Simulation summary

Q: What does Boltzmann equation in r2SCAN, with Mg's mass set to 65.4 give for wurtzite MgSe (temperature: 300, grain: 20, mass of: Mg, mass: 65.4)?
A: The average lattice thermal conductivity at room temperature (BTE, r2SCAN) with the atomic mass of one element changed is 17.15 W/m-K, the r2SCAN Boltzmann-transport lattice thermal conductivity κ$_{l}$ along the best-conducting direction at room temperature after mass substitution on one element is 17.51 W/m-K, the smallest principal component of the lattice thermal conductivity tensor at room temperature from the Boltzmann transport equation with r²SCAN and a modified mass for one element is 16.97 W/m-K, the r2SCAN-BTE phonon thermal conductivity anisotropy factor (highest/lowest direction) at room temperature after changing the atomic mass of one element is 1.03, the mean phonon thermal conductivity of the isotopically pure crystal at room temperature from the Boltzmann transport equation in r2SCAN, with the mass of one element altered is 18.28 W/m-K and the average frequency-normalised phonon broadening at room temperature from Boltzmann transport in r2SCAN with a modified mass for one element is 0.80 %.

Q: What does Boltzmann equation in r2SCAN, with Ca's mass set to 10 give for Li4Ca3Si2N6 (C2/m) (temperature: 300, mass of: Ca, mass: 10.0)?
A: The average lattice thermal conductivity at room temperature (BTE, r2SCAN) with the atomic mass of one element changed is 6.61 W/m-K, the r2SCAN Boltzmann-transport lattice thermal conductivity κ$_{l}$ along the best-conducting direction at room temperature after mass substitution on one element is 7.11 W/m-K, the smallest principal component of the lattice thermal conductivity tensor at room temperature from the Boltzmann transport equation with r²SCAN and a modified mass for one element is 6.35 W/m-K, the r2SCAN-BTE phonon thermal conductivity anisotropy factor (highest/lowest direction) at room temperature after changing the atomic mass of one element is 1.12, the mean phonon thermal conductivity of the isotopically pure crystal at room temperature from the Boltzmann transport equation in r2SCAN, with the mass of one element altered is 6.67 W/m-K and the average frequency-normalised phonon broadening at room temperature from Boltzmann transport in r2SCAN with a modified mass for one element is 2.00 %.

Q: What does Boltzmann equation in r2SCAN+rVV10, with Hg's mass set to 65.4 give for CuHg2GaSe4 (I-42m) (temperature: 300, mass of: Hg, mass: 65.4) (remark: without scattering by electrons)?
A: The average lattice thermal conductivity at room temperature (BTE, r2SCAN) with the atomic mass of one element changed is 1.24 W/m-K, the r2SCAN Boltzmann-transport lattice thermal conductivity κ$_{l}$ along the best-conducting direction at room temperature after mass substitution on one element is 1.34 W/m-K, the smallest principal component of the lattice thermal conductivity tensor at room temperature from the Boltzmann transport equation with r²SCAN and a modified mass for one element is 1.05 W/m-K, the r2SCAN-BTE phonon thermal conductivity anisotropy factor (highest/lowest direction) at room temperature after changing the atomic mass of one element is 1.28, the mean phonon thermal conductivity of the isotopically pure crystal at room temperature from the Boltzmann transport equation in r2SCAN, with the mass of one element altered is 1.25 W/m-K and the a-axis lattice thermal conductivity κ$_{lat}$ at room temperature with mass substitution on one element (r2SCAN, phonon BTE) is 1.34 W/m-K.

Task: estimate the Boltzmann equation in r2SCAN, with Cd's mass set to 24 result for Sr$_{6}$CdZr(BO$_{3}$)$_{6}$ (R$\bar{3}$, #148) (temperature: 300, mass of: Cd, mass: 24.0).
Answer: average lattice thermal conductivity at room temperature (BTE, r2SCAN) with the atomic mass of one element changed 1.43 W/m-K, r2SCAN Boltzmann-transport lattice thermal conductivity κ$_{l}$ along the best-conducting direction at room temperature after mass substitution on one element 1.69 W/m-K, smallest principal component of the lattice thermal conductivity tensor at room temperature from the Boltzmann transport equation with r²SCAN and a modified mass for one element 1.30 W/m-K, r2SCAN-BTE phonon thermal conductivity anisotropy factor (highest/lowest direction) at room temperature after changing the atomic mass of one element 1.30, mean phonon thermal conductivity of the isotopically pure crystal at room temperature from the Boltzmann transport equation in r2SCAN, with the mass of one element altered 1.44 W/m-K and average frequency-normalised phonon broadening at room temperature from Boltzmann transport in r2SCAN with a modified mass for one element 3.85 %

Task: estimate the Boltzmann equation in r2SCAN, with Hg's mass set to 112.4 result for Mg3HgS4 (Pmn21) (temperature: 300, mass of: Hg, mass: 112.4).
Answer: average lattice thermal conductivity at room temperature (BTE, r2SCAN) with the atomic mass of one element changed 4.42 W/m-K, r2SCAN Boltzmann-transport lattice thermal conductivity κ$_{l}$ along the best-conducting direction at room temperature after mass substitution on one element 4.77 W/m-K, smallest principal component of the lattice thermal conductivity tensor at room temperature from the Boltzmann transport equation with r²SCAN and a modified mass for one element 3.79 W/m-K, r2SCAN-BTE phonon thermal conductivity anisotropy factor (highest/lowest direction) at room temperature after changing the atomic mass of one element 1.26, mean phonon thermal conductivity of the isotopically pure crystal at room temperature from the Boltzmann transport equation in r2SCAN, with the mass of one element altered 4.51 W/m-K and average frequency-normalised phonon broadening at room temperature from Boltzmann transport in r2SCAN with a modified mass for one element 1.77 %

Task: estimate the Boltzmann equation in r2SCAN, with Sr's mass set to 40.1 result for SrSiTeO6 (P312) (temperature: 300, mass of: Sr, mass: 40.1).
Answer: average lattice thermal conductivity at room temperature (BTE, r2SCAN) with the atomic mass of one element changed 12.44 W/m-K, r2SCAN Boltzmann-transport lattice thermal conductivity κ$_{l}$ along the best-conducting direction at room temperature after mass substitution on one element 15.65 W/m-K, smallest principal component of the lattice thermal conductivity tensor at room temperature from the Boltzmann transport equation with r²SCAN and a modified mass for one element 6.03 W/m-K, r2SCAN-BTE phonon thermal conductivity anisotropy factor (highest/lowest direction) at room temperature after changing the atomic mass of one element 2.60, mean phonon thermal conductivity of the isotopically pure crystal at room temperature from the Boltzmann transport equation in r2SCAN, with the mass of one element altered 12.62 W/m-K and average frequency-normalised phonon broadening at room temperature from Boltzmann transport in r2SCAN with a modified mass for one element 0.99 %

Task: estimate the Boltzmann equation in r2SCAN+rVV10, with Mg's mass set to 112.3 result for ordered Mg$_{0.5}$Zn$_{0.5}$Se$_{0.5}$S$_{0.5}$ (P3m1, #156) (temperature: 300, mass of: Mg, mass: 112.3).
Answer: average lattice thermal conductivity at room temperature (BTE, r2SCAN) with the atomic mass of one element changed 16.00 W/m-K, r2SCAN Boltzmann-transport lattice thermal conductivity κ$_{l}$ along the best-conducting direction at room temperature after mass substitution on one element 17.20 W/m-K, smallest principal component of the lattice thermal conductivity tensor at room temperature from the Boltzmann transport equation with r²SCAN and a modified mass for one element 13.61 W/m-K, r2SCAN-BTE phonon thermal conductivity anisotropy factor (highest/lowest direction) at room temperature after changing the atomic mass of one element 1.26, mean phonon thermal conductivity of the isotopically pure crystal at room temperature from the Boltzmann transport equation in r2SCAN, with the mass of one element altered 17.24 W/m-K and average frequency-normalised phonon broadening at room temperature from Boltzmann transport in r2SCAN with a modified mass for one element 1.03 %

Task: estimate the Boltzmann equation in r2SCAN, with Si's mass set to 118.7 result for chalcopyrite MgSiAs$_{2}$ (temperature: 300, mass of: Si, mass: 118.7).
Answer: average lattice thermal conductivity at room temperature (BTE, r2SCAN) with the atomic mass of one element changed 14.98 W/m-K, r2SCAN Boltzmann-transport lattice thermal conductivity κ$_{l}$ along the best-conducting direction at room temperature after mass substitution on one element 15.87 W/m-K, smallest principal component of the lattice thermal conductivity tensor at room temperature from the Boltzmann transport equation with r²SCAN and a modified mass for one element 14.53 W/m-K, r2SCAN-BTE phonon thermal conductivity anisotropy factor (highest/lowest direction) at room temperature after changing the atomic mass of one element 1.09, mean phonon thermal conductivity of the isotopically pure crystal at room temperature from the Boltzmann transport equation in r2SCAN, with the mass of one element altered 15.21 W/m-K and average frequency-normalised phonon broadening at room temperature from Boltzmann transport in r2SCAN with a modified mass for one element 0.60 %

Q: What does Boltzmann equation in r2SCAN, with Ga's mass set to 114.8 give for CuCd2GaS4 (I-42m) (temperature: 300, grain: 20, mass of: Ga, mass: 114.8)?
A: The average lattice thermal conductivity at room temperature (BTE, r2SCAN) with the atomic mass of one element changed is 5.91 W/m-K, the r2SCAN Boltzmann-transport lattice thermal conductivity κ$_{l}$ along the best-conducting direction at room temperature after mass substitution on one element is 6.07 W/m-K, the smallest principal component of the lattice thermal conductivity tensor at room temperature from the Boltzmann transport equation with r²SCAN and a modified mass for one element is 5.60 W/m-K, the r2SCAN-BTE phonon thermal conductivity anisotropy factor (highest/lowest direction) at room temperature after changing the atomic mass of one element is 1.08, the mean phonon thermal conductivity of the isotopically pure crystal at room temperature from the Boltzmann transport equation in r2SCAN, with the mass of one element altered is 5.99 W/m-K and the average frequency-normalised phonon broadening at room temperature from Boltzmann transport in r2SCAN with a modified mass for one element is 2.18 %.

Task: estimate the Boltzmann equation in r2SCAN+rVV10, with Cd's mass set to 48 result for CdSiP$_{2}$ chalcopyrite (temperature: 300, mass of: Cd, mass: 48.0).
Answer: average lattice thermal conductivity at room temperature (BTE, r2SCAN) with the atomic mass of one element changed 19.18 W/m-K, r2SCAN Boltzmann-transport lattice thermal conductivity κ$_{l}$ along the best-conducting direction at room temperature after mass substitution on one element 19.31 W/m-K, smallest principal component of the lattice thermal conductivity tensor at room temperature from the Boltzmann transport equation with r²SCAN and a modified mass for one element 18.94 W/m-K, r2SCAN-BTE phonon thermal conductivity anisotropy factor (highest/lowest direction) at room temperature after changing the atomic mass of one element 1.02, mean phonon thermal conductivity of the isotopically pure crystal at room temperature from the Boltzmann transport equation in r2SCAN, with the mass of one element altered 19.46 W/m-K and average frequency-normalised phonon broadening at room temperature from Boltzmann transport in r2SCAN with a modified mass for one element 0.77 %

Q: What does Boltzmann equation in r2SCAN+rVV10, with Bi's mass set to 121.8 give for BiGa$_{2}$S$_{4}$ (P4/nnc, #126) (temperature: 300, grain: 20, mass of: Bi, mass: 121.8)?
A: The average lattice thermal conductivity at room temperature (BTE, r2SCAN) with the atomic mass of one element changed is 5.02 W/m-K, the r2SCAN Boltzmann-transport lattice thermal conductivity κ$_{l}$ along the best-conducting direction at room temperature after mass substitution on one element is 7.34 W/m-K, the smallest principal component of the lattice thermal conductivity tensor at room temperature from the Boltzmann transport equation with r²SCAN and a modified mass for one element is 3.86 W/m-K, the r2SCAN-BTE phonon thermal conductivity anisotropy factor (highest/lowest direction) at room temperature after changing the atomic mass of one element is 1.90, the mean phonon thermal conductivity of the isotopically pure crystal at room temperature from the Boltzmann transport equation in r2SCAN, with the mass of one element altered is 5.10 W/m-K and the average frequency-normalised phonon broadening at room temperature from Boltzmann transport in r2SCAN with a modified mass for one element is 1.44 %.

Task: estimate the Boltzmann equation in r2SCAN, with Te's mass set to 79 result for BaTe3 (P-421m) (temperature: 300, mass of: Te, mass: 79.0).
Answer: average lattice thermal conductivity at room temperature (BTE, r2SCAN) with the atomic mass of one element changed 0.69 W/m-K, r2SCAN Boltzmann-transport lattice thermal conductivity κ$_{l}$ along the best-conducting direction at room temperature after mass substitution on one element 0.79 W/m-K, smallest principal component of the lattice thermal conductivity tensor at room temperature from the Boltzmann transport equation with r²SCAN and a modified mass for one element 0.64 W/m-K, r2SCAN-BTE phonon thermal conductivity anisotropy factor (highest/lowest direction) at room temperature after changing the atomic mass of one element 1.24, mean phonon thermal conductivity of the isotopically pure crystal at room temperature from the Boltzmann transport equation in r2SCAN, with the mass of one element altered 0.69 W/m-K and average frequency-normalised phonon broadening at room temperature from Boltzmann transport in r2SCAN with a modified mass for one element 4.29 %

Task: estimate the Boltzmann equation in r2SCAN, with Zn's mass set to 24.3 result for Sr2ZnSi2O7 (P-421m) (temperature: 300, mass of: Zn, mass: 24.3).
Answer: average lattice thermal conductivity at room temperature (BTE, r2SCAN) with the atomic mass of one element changed 2.52 W/m-K, r2SCAN Boltzmann-transport lattice thermal conductivity κ$_{l}$ along the best-conducting direction at room temperature after mass substitution on one element 2.73 W/m-K, smallest principal component of the lattice thermal conductivity tensor at room temperature from the Boltzmann transport equation with r²SCAN and a modified mass for one element 2.09 W/m-K, r2SCAN-BTE phonon thermal conductivity anisotropy factor (highest/lowest direction) at room temperature after changing the atomic mass of one element 1.31, mean phonon thermal conductivity of the isotopically pure crystal at room temperature from the Boltzmann transport equation in r2SCAN, with the mass of one element altered 2.53 W/m-K and average frequency-normalised phonon broadening at room temperature from Boltzmann transport in r2SCAN with a modified mass for one element 3.32 %

Task: estimate the Boltzmann equation in r2SCAN, with Si's mass set to 178.5 result for HfSi$_{2}$O$_{6}$ (C2/c, #15) (temperature: 300, mass of: Si, mass: 178.5).
Answer: average lattice thermal conductivity at room temperature (BTE, r2SCAN) with the atomic mass of one element changed 8.50 W/m-K, r2SCAN Boltzmann-transport lattice thermal conductivity κ$_{l}$ along the best-conducting direction at room temperature after mass substitution on one element 11.22 W/m-K, smallest principal component of the lattice thermal conductivity tensor at room temperature from the Boltzmann transport equation with r²SCAN and a modified mass for one element 6.85 W/m-K, r2SCAN-BTE phonon thermal conductivity anisotropy factor (highest/lowest direction) at room temperature after changing the atomic mass of one element 1.64, mean phonon thermal conductivity of the isotopically pure crystal at room temperature from the Boltzmann transport equation in r2SCAN, with the mass of one element altered 8.58 W/m-K and average frequency-normalised phonon broadening at room temperature from Boltzmann transport in r2SCAN with a modified mass for one element 1.29 %

Q: What does Boltzmann equation in r2SCAN, with O's mass set to 64 give for HfSnO$_{4}$ (P2/c, #13) (temperature: 300, mass of: O, mass: 64.0)?
A: The average lattice thermal conductivity at room temperature (BTE, r2SCAN) with the atomic mass of one element changed is 9.40 W/m-K, the r2SCAN Boltzmann-transport lattice thermal conductivity κ$_{l}$ along the best-conducting direction at room temperature after mass substitution on one element is 10.35 W/m-K, the smallest principal component of the lattice thermal conductivity tensor at room temperature from the Boltzmann transport equation with r²SCAN and a modified mass for one element is 8.48 W/m-K, the r2SCAN-BTE phonon thermal conductivity anisotropy factor (highest/lowest direction) at room temperature after changing the atomic mass of one element is 1.22, the mean phonon thermal conductivity of the isotopically pure crystal at room temperature from the Boltzmann transport equation in r2SCAN, with the mass of one element altered is 9.45 W/m-K and the average frequency-normalised phonon broadening at room temperature from Boltzmann transport in r2SCAN with a modified mass for one element is 0.98 %.

Q: What does Boltzmann equation in r2SCAN, with Y's mass set to 10 give for YTa$_{3}$O$_{9}$ (P2$_{1}$/m, #11) (temperature: 300, mass of: Y, mass: 10.0)?
A: The average lattice thermal conductivity at room temperature (BTE, r2SCAN) with the atomic mass of one element changed is 7.26 W/m-K, the r2SCAN Boltzmann-transport lattice thermal conductivity κ$_{l}$ along the best-conducting direction at room temperature after mass substitution on one element is 11.35 W/m-K, the smallest principal component of the lattice thermal conductivity tensor at room temperature from the Boltzmann transport equation with r²SCAN and a modified mass for one element is 4.38 W/m-K, the r2SCAN-BTE phonon thermal conductivity anisotropy factor (highest/lowest direction) at room temperature after changing the atomic mass of one element is 2.59, the mean phonon thermal conductivity of the isotopically pure crystal at room temperature from the Boltzmann transport equation in r2SCAN, with the mass of one element altered is 7.26 W/m-K and the average frequency-normalised phonon broadening at room temperature from Boltzmann transport in r2SCAN with a modified mass for one element is 2.17 %.

Q: What does Boltzmann equation in r2SCAN+rVV10, with Zn's mass set to 200.6 give for ZnGa$_{4}$Sb$_{4}$Te (R3m, #160) (temperature: 300, grain: 20, mass of: Zn, mass: 200.6)?
A: The average lattice thermal conductivity at room temperature (BTE, r2SCAN) with the atomic mass of one element changed is 10.40 W/m-K, the r2SCAN Boltzmann-transport lattice thermal conductivity κ$_{l}$ along the best-conducting direction at room temperature after mass substitution on one element is 12.56 W/m-K, the smallest principal component of the lattice thermal conductivity tensor at room temperature from the Boltzmann transport equation with r²SCAN and a modified mass for one element is 6.07 W/m-K, the r2SCAN-BTE phonon thermal conductivity anisotropy factor (highest/lowest direction) at room temperature after changing the atomic mass of one element is 2.07, the mean phonon thermal conductivity of the isotopically pure crystal at room temperature from the Boltzmann transport equation in r2SCAN, with the mass of one element altered is 10.76 W/m-K and the average frequency-normalised phonon broadening at room temperature from Boltzmann transport in r2SCAN with a modified mass for one element is 0.72 %.

Task: estimate the Boltzmann equation in r2SCAN, with Si's mass set to 47.9 result for Al$_{4}$SiO$_{8}$ (C2/m, #12) (temperature: 300, mass of: Si, mass: 47.9).
Answer: average lattice thermal conductivity at room temperature (BTE, r2SCAN) with the atomic mass of one element changed 24.91 W/m-K, r2SCAN Boltzmann-transport lattice thermal conductivity κ$_{l}$ along the best-conducting direction at room temperature after mass substitution on one element 36.51 W/m-K, smallest principal component of the lattice thermal conductivity tensor at room temperature from the Boltzmann transport equation with r²SCAN and a modified mass for one element 14.98 W/m-K, r2SCAN-BTE phonon thermal conductivity anisotropy factor (highest/lowest direction) at room temperature after changing the atomic mass of one element 2.44, mean phonon thermal conductivity of the isotopically pure crystal at room temperature from the Boltzmann transport equation in r2SCAN, with the mass of one element altered 24.99 W/m-K and average frequency-normalised phonon broadening at room temperature from Boltzmann transport in r2SCAN with a modified mass for one element 1.00 %

Task: estimate the Boltzmann equation in r2SCAN, with Sr's mass set to 40.1 result for double perovskite Sr$_{2}$CaTeO$_{6}$ (temperature: 300, mass of: Sr, mass: 40.1).
Answer: average lattice thermal conductivity at room temperature (BTE, r2SCAN) with the atomic mass of one element changed 3.45 W/m-K, r2SCAN Boltzmann-transport lattice thermal conductivity κ$_{l}$ along the best-conducting direction at room temperature after mass substitution on one element 3.73 W/m-K, smallest principal component of the lattice thermal conductivity tensor at room temperature from the Boltzmann transport equation with r²SCAN and a modified mass for one element 3.26 W/m-K, r2SCAN-BTE phonon thermal conductivity anisotropy factor (highest/lowest direction) at room temperature after changing the atomic mass of one element 1.14, mean phonon thermal conductivity of the isotopically pure crystal at room temperature from the Boltzmann transport equation in r2SCAN, with the mass of one element altered 3.46 W/m-K and average frequency-normalised phonon broadening at room temperature from Boltzmann transport in r2SCAN with a modified mass for one element 2.45 %

Q: What does Boltzmann equation in r2SCAN+rVV10, with Al's mass set to 112.4 give for defect chalcopyrite CdAl$_{2}$Te$_{4}$ (temperature: 300, mass of: Al, mass: 112.4)?
A: The average lattice thermal conductivity at room temperature (BTE, r2SCAN) with the atomic mass of one element changed is 3.65 W/m-K, the r2SCAN Boltzmann-transport lattice thermal conductivity κ$_{l}$ along the best-conducting direction at room temperature after mass substitution on one element is 4.15 W/m-K, the smallest principal component of the lattice thermal conductivity tensor at room temperature from the Boltzmann transport equation with r²SCAN and a modified mass for one element is 3.40 W/m-K, the r2SCAN-BTE phonon thermal conductivity anisotropy factor (highest/lowest direction) at room temperature after changing the atomic mass of one element is 1.22, the mean phonon thermal conductivity of the isotopically pure crystal at room temperature from the Boltzmann transport equation in r2SCAN, with the mass of one element altered is 3.69 W/m-K and the average frequency-normalised phonon broadening at room temperature from Boltzmann transport in r2SCAN with a modified mass for one element is 1.00 %.

Task: estimate the Boltzmann equation in r2SCAN+rVV10, with Ca's mass set to 207.2 result for Ca$_{2}$P$_{2}$Se$_{6}$ (P2$_{1}$/c, #14) (temperature: 300, mass of: Ca, mass: 207.2).
Answer: average lattice thermal conductivity at room temperature (BTE, r2SCAN) with the atomic mass of one element changed 0.73 W/m-K, r2SCAN Boltzmann-transport lattice thermal conductivity κ$_{l}$ along the best-conducting direction at room temperature after mass substitution on one element 0.78 W/m-K, smallest principal component of the lattice thermal conductivity tensor at room temperature from the Boltzmann transport equation with r²SCAN and a modified mass for one element 0.66 W/m-K, r2SCAN-BTE phonon thermal conductivity anisotropy factor (highest/lowest direction) at room temperature after changing the atomic mass of one element 1.18, mean phonon thermal conductivity of the isotopically pure crystal at room temperature from the Boltzmann transport equation in r2SCAN, with the mass of one element altered 0.74 W/m-K and average frequency-normalised phonon broadening at room temperature from Boltzmann transport in r2SCAN with a modified mass for one element 2.85 %

Q: What does Boltzmann equation in r2SCAN+rVV10, with Mg's mass set to 9 give for MgSiAsP (Cc) (temperature: 300, mass of: Mg, mass: 9.0)?
A: The average lattice thermal conductivity at room temperature (BTE, r2SCAN) with the atomic mass of one element changed is 22.34 W/m-K, the r2SCAN Boltzmann-transport lattice thermal conductivity κ$_{l}$ along the best-conducting direction at room temperature after mass substitution on one element is 25.07 W/m-K, the smallest principal component of the lattice thermal conductivity tensor at room temperature from the Boltzmann transport equation with r²SCAN and a modified mass for one element is 20.60 W/m-K, the r2SCAN-BTE phonon thermal conductivity anisotropy factor (highest/lowest direction) at room temperature after changing the atomic mass of one element is 1.22, the mean phonon thermal conductivity of the isotopically pure crystal at room temperature from the Boltzmann transport equation in r2SCAN, with the mass of one element altered is 22.49 W/m-K and the average frequency-normalised phonon broadening at room temperature from Boltzmann transport in r2SCAN with a modified mass for one element is 0.50 %.

Q: What does Boltzmann equation in r2SCAN, with O's mass set to 300 give for AuAsO4 (C2/c) (temperature: 300, mass of: O, mass: 300.0)?
A: The average lattice thermal conductivity at room temperature (BTE, r2SCAN) with the atomic mass of one element changed is 2.32 W/m-K, the r2SCAN Boltzmann-transport lattice thermal conductivity κ$_{l}$ along the best-conducting direction at room temperature after mass substitution on one element is 3.37 W/m-K, the smallest principal component of the lattice thermal conductivity tensor at room temperature from the Boltzmann transport equation with r²SCAN and a modified mass for one element is 1.27 W/m-K, the r2SCAN-BTE phonon thermal conductivity anisotropy factor (highest/lowest direction) at room temperature after changing the atomic mass of one element is 2.65, the mean phonon thermal conductivity of the isotopically pure crystal at room temperature from the Boltzmann transport equation in r2SCAN, with the mass of one element altered is 2.32 W/m-K and the average frequency-normalised phonon broadening at room temperature from Boltzmann transport in r2SCAN with a modified mass for one element is 1.36 %.

Q: What does Boltzmann equation in r2SCAN+rVV10, with Be's mass set to 65.4 give for Zn$_{3}$BeTe$_{4}$ (I$\bar{4}$2m, #121) (temperature: 300, mass of: Be, mass: 65.4)?
A: The average lattice thermal conductivity at room temperature (BTE, r2SCAN) with the atomic mass of one element changed is 15.76 W/m-K, the r2SCAN Boltzmann-transport lattice thermal conductivity κ$_{l}$ along the best-conducting direction at room temperature after mass substitution on one element is 16.06 W/m-K, the smallest principal component of the lattice thermal conductivity tensor at room temperature from the Boltzmann transport equation with r²SCAN and a modified mass for one element is 15.15 W/m-K, the r2SCAN-BTE phonon thermal conductivity anisotropy factor (highest/lowest direction) at room temperature after changing the atomic mass of one element is 1.06, the mean phonon thermal conductivity of the isotopically pure crystal at room temperature from the Boltzmann transport equation in r2SCAN, with the mass of one element altered is 16.32 W/m-K and the average frequency-normalised phonon broadening at room temperature from Boltzmann transport in r2SCAN with a modified mass for one element is 0.72 %.